DFT results

Cd$_3$ZnSe$_4$ in Pm, monoclinic, at p = 8 GPa
functional: Stillinger-Weber (force field)
lowest zone-center optical phonon frequency (negative if imaginary): 75.45 1/cm

PdFe in R$\bar{3}$m, rhombohedral
functional: MACE-MPA-0 (machine-learned potential)
volume: 14 Å3/atom